AlB2-type NbB2 (space group P6/mmm) by WC → mean density of states in a window of roughly ±0.4 eV centred on E_F 0.335 states/eV per atom
Rh3CaO4 (space group Pm-3n), N dopant on an O site, 1/16 substitution by GGA-PBEsol → mean density of states in a window of roughly ±0.4 eV centred on E_F 0.821 states/eV per atom
Rh9Sc2La (space group C2/m) by GGA-PBEsol → mean density of states in a window of roughly ±0.4 eV centred on E_F 1.027 states/eV per atom
Ga3In5Te8 (space group I4/mmm), neutral Te-on-Ga antisite defect (site 1 of 2), 32 atoms per supercell by HISS → mean density of states in a window of roughly ±0.4 eV centred on E_F 0.323 states/eV per atom
GaIr2Sr2Ge (space group P4mm) by r²SCAN → mean density of states in a window of roughly ±0.4 eV centred on E_F 0.459 states/eV per atom
Al2VTi3C2 (space group P-3m1), B dopant on a C site (site 2 of 3), with 25% boron by HSEsol → mean density of states in a window of roughly ±0.4 eV centred on E_F 0.302 states/eV per atom
Zr8N2O (space group C2/m) by HSE06 → mean density of states in a window of roughly ±0.4 eV centred on E_F 0.432 states/eV per atom
CaPd4Ga6 (space group P-6m2) by r²SCAN → mean density of states in a window of roughly ±0.4 eV centred on E_F 0.336 states/eV per atom
GaCoRuGe (space group F-43m) by r²SCAN → mean density of states in a window of roughly ±0.4 eV centred on E_F 0.460 states/eV per atom
InPd2Zr3 (space group P4/mmm), Cd dopant on an In site, 1/4 substitution by r2SCAN+SOC → mean density of states in a window of roughly ±0.4 eV centred on E_F 0.889 states/eV per atom
NbPt6In (space group P4/mmm), Ta substituting for Nb, 1 in 4 by HSE06 → mean density of states in a window of roughly ±0.4 eV centred on E_F 0.187 states/eV per atom
Ga12TiY3 (space group P4/mmm), neutral native Ga interstitial, 32 atoms per supercell by r2SCAN+SOC → mean density of states in a window of roughly ±0.4 eV centred on E_F 0.377 states/eV per atom
Ta6Ru7 (space group R-3m), neutral Ta vacancy (16-fold site), 52-atom cell by GGA-PBEsol → mean density of states in a window of roughly ±0.4 eV centred on E_F 1.095 states/eV per atom
Pt4RhV5 (space group P4/mmm), Zn dopant on a Pt site (site 1 of 2), with 12.5% zinc by BEEF-vdW → mean density of states in a window of roughly ±0.4 eV centred on E_F 1.028 states/eV per atom
SnTi3 (space group Pm-3m), Lu dopant on a Ti site, 1/24 substitution by HSE06 → mean density of states in a window of roughly ±0.4 eV centred on E_F 0.889 states/eV per atom
MoTa4S3Se7 (space group R3m), neutral vacant Se site (site 6 of 7), 45 atoms per supercell by rVV10 → mean density of states in a window of roughly ±0.4 eV centred on E_F 0.528 states/eV per atom